compound; case; method; remark; result
α-quartz SiO2; nearest-neighbor F(i)–F(i) pair, charge -1, spin 1/2, about C1 symmetry, nucleus: O with 2 Si at 1.66 to 1.85 Å, with the most spin; PBEsol on HSE06 geometries; "this charge is never the stable one; HSE06, which gave the structure, may spread the hole too far; the sign means little, as η is near 1"; quadrupole coupling eQVzz/h of ¹⁷O -5.53 MHz
monoclinic HfO2; point defect W(i), charge +1, spin 1/2, about C1 symmetry, nucleus: O with 4 Hf at 2.13 to 2.35 Å, 2.85 Å from the atom with the most spin; r2SCAN on HSE06 geometries; -; "quadrupole coupling eQVzz/h of ¹⁷O 0.61 MHz; net spin on the atom (in its Voronoi cell) 0.058 electrons"